Compound & Symmetry & System & Functional & Remark & Result \\
\hline
orthorhombic molybdenum hemicarbide & - & under uniaxial strain of -1.5% in the [100] direction & PBE & - & D(E) averaged from about 0.4 eV below to about 0.4 eV above E$_F$ 0.572 states/eV per atom; elastic strain energy 2.757 meV/atom; σ (uniaxial, tension positive) -4.686 GPa \\
rhombohedral SrCaIr$_3$O$_8$ & R3m & - & PBEsol & doubtful: the average over energy may be far from the value at the Fermi level itself, and can even change the other way & D(E) averaged from about 0.4 eV below to about 0.4 eV above E$_F$ 0.470 states/eV per atom \\